{"formula": "AlI* on Al/Co-terminated CoAl(110)", "xc": "rev-vdW-DF2", "remark": "this method missed its lab check", "chemisorption or physisorption energy (negative if bound) [eV]": -3.08, "formation energy w.r.t. Al(s) + HI(g) + H2(g) [eV]": -2.58}
{"formula": "Mn at the Σ = 9 (221)[1-10] symmetric tilt grain boundary in fcc Cu", "case": "substituting for Cu, 5.21 solute atoms per nm²", "xc": "PBEsol + Landauer transport", "remark": "the same calculation in r2SCAN missed its lab check on pure metals' clean boundaries; what a magnetic solute adds depends strongly on the functional; may not be converged", "specific resistance for spin-up electrons [fΩ m²]": 0.547, "RA of the spin-down channel alone [fΩ m²]": 1.04}
{"formula": "low-density amorphous InGaZnO4 (5.24 g/cm³)", "case": "O atom (bonded to 1 Ga and 2 Zn; 3.37 Å from the defect) at an O vacancy (charge 0; the missing O was bonded to 2 In and 2 Zn; nearest metals In at 2.1 Å, In at 2.1 Å, Zn at 2.5 Å, Zn at 2.6 Å and Ga at 3.7 Å)", "xc": "HSE06 on r²SCAN geometries", "remark": "such values missed their lab check; a learned potential made the glass; includes a lasting rearrangement of the glass", "C_Q(¹⁷O) [MHz]": 4.93}
{"formula": "AlH3(NMe3) adsorbed on Ru(0001), with a full layer of H in fcc hollows", "case": "coverage 0.99 per nm², intact", "xc": "r²SCAN+rVV10", "deformation energy of the surface [eV]": 1.55, "adsorbate deformation energy [eV]": 0.90, "interaction energy of adsorbate and substrate frozen in their adsorbed geometries [eV]": -3.89, "Ec^nl contribution to E_ads [eV]": -0.53}